Compound & Symmetry & System & Theory & Remark & E_form [eV] \\
\hline
LaCu4P3 (lanthanum copper phosphide) & P4/mmm & neutral missing Cu atom (VCu), 32-atom cell, from the pure elements & HSE & doubtful: it includes the strain energy of another functional's geometry & 1.05 \\
FeNiNa2F7 weberite & - & neutral Kr interstitial (Kr_{i}), 44-atom cell, from the pure elements & r²SCAN & not the ground state; doubtful: it includes the strain energy of another functional's geometry & 2.10 \\
Ba2Pd3AgSb4 (barium palladium silver antimonide) & P-4m2 & neutral B interstitial (B_{i}), 30-atom cell, from the pure elements & PET-MAD-S 1.6 (machine-learned potential) & - & 1.67 \\
Zr4O & R-3 & neutral Zr interstitial, 30-atom cell, Zr-rich & r²SCAN+SOC & doubtful: it includes the strain energy of another functional's geometry & 3.08 \\
SrMgCu2Si2 (strontium magnesium copper silicide) & P-3m1 & neutral Cu-on-Mg antisite defect (CuMg), 24-atom cell, from the pure elements & r²SCAN & - & 0.81 \\
RbBaHgBi intermetallic & F-43m & neutral Ba-on-Rb antisite defect (BaRb), 32-atom cell, from the pure elements & GGA-PBEsol & doubtful & -0.85 \\
CuO (copper oxide) & I4/m & neutral H interstitial (H_{i}), 32-atom cell, O-rich & r²SCAN+D3(BJ) & - & -0.09 \\
TaNb14Sb (tantalum niobium antimonide) & P4/mmm & neutral missing Nb atom (VNb) (site 1 of 5), 32-atom cell, from the pure elements & r²SCAN & - & 2.80 \\
SnSi3C & R3m & neutral missing Si atom (VSi) (site 6 of 6), 40-atom cell, from the pure elements & HSE & doubtful: it includes the strain energy of another functional's geometry & -0.44 \\
LaZrNi8B2 (lanthanum zirconium nickel boride) & P6/mmm & neutral Zr-on-Ni antisite defect (ZrNi) (6-fold site), 36-atom cell, from the pure elements & HSE & doubtful: it includes the strain energy of another functional's geometry & -0.09 \\
Ga2In2S3Se & R3m & neutral S-on-In antisite defect (SIn) (site 2 of 2), 32-atom cell, from the pure elements & LDA & doubtful: it includes the strain energy of another functional's geometry & 2.59 \\
NbW4CrN6 (niobium tungsten chromium nitride) & P-6m2 & neutral missing N atom (VN) (next to 6 W), 48-atom cell, from the pure elements & PET-OMat-S (machine-learned potential) & not the ground state & 0.44 \\